Calculated properties

Within PBEsol, RbK2TaO8 in #82 (remark: doubtful) is found to have a hole mass (harmonic mean over directions) of 3.882 m_e.
Sc3GaBAlN6 in Cm was studied in PBEsol, where its hole mass (harmonic mean over directions) equals 0.681 m_e.
Within PBEsol, KRbSn2O3 in #166 is found to have a hole mass (harmonic mean over directions) of 0.199 m_e, a shear modulus (Hill average) of 21.24 GPa, a Young's modulus (Hill average) of 50.83 GPa, an elastic constant C11 of 76.49 GPa, an elastic constant C12 of 22.58 GPa and an elastic constant C13 of 3.85 GPa.
Within WC, zinc-blende CdSe in F-43m is found to have a hole mass (harmonic mean over directions) of 0.124 m_e. Experiment gives CdSe (P63mc) a hole mass of 0.6 m_e (density-of-states).
Within PBE, HfGeO4 in #65 is found to have a hole mass (harmonic mean over directions) of 1.728 m_e and a highest zone-centre vibration of the computed cell of 773.9 cm⁻¹.
A sheet of 3R-MoS2 (1-layer slab) was studied in r²SCAN+D3(BJ) (remark: doubtful), where its hole mass (harmonic mean over directions) equals 2.842 m_e.
A sheet of Sn3Ge5S3Se5 in Pm (2 layers) was studied in LDA, where its hole mass (harmonic mean over directions) equals 0.275 m_e.
Within PBEsol, HfSnS4 in #74 is found to have a hole mass (harmonic mean over directions) of 0.320 m_e, a shear modulus (Hill average) of 25.86 GPa and a Young's modulus (Hill average) of 64.03 GPa.